Calculated properties

crystal	space group	method	remark	net magnetic moment μ [μB per atom]
orthorhombic KTcO(PO4)	Pna21, No. 33	DFT-r2SCAN	the magnetic order is undecided	0.0
hexagonal La2MgNi3	P63/mmc, No. 194	DFT-r2SCAN	-	0.0
nantokite (CuCl)	-	r²SCAN+U	-	0.0
hexagonal K5Lu6VO13	P-6m2, No. 187	r²SCAN+U	the magnetic order is undecided	0.1
orthorhombic Ti3NiAl5	Imma, No. 74	DFT-r2SCAN	-	0.2
cubic BeCl2	I-43m, No. 217	r²SCAN0	-	0.0
Mn5As2Se2	P3m1	r²SCAN+rVV10	the magnetic order is undecided	0.0
cubic CdMnCr4Se8	F-43m, No. 216	DFT-r2SCAN	-	1.2
tetragonal SrCaSi2P4	I-4, No. 82	r²SCAN+rVV10	-	0.0
rhombohedral Rb3LaBr6	R-3c, No. 167	DFT-PBE	-	0.0
Ce2Ni2Cd	P4/mbm	DFT-PBE	-	0.0
orthorhombic Cs2AgBi	Cmme, No. 67	r²SCAN+rVV10	-	0.0
Cs2CdBr4	Ama2	r²SCAN+rVV10	-	0.0
cubic RhSbSe	P213, No. 198	r²SCAN+D4	-	0.0
rhombohedral CaAgFeF6	R-3, No. 148	DFT-r2SCAN	-	0.0
hexagonal LaPO4	-	DFT-PBE	-	0.0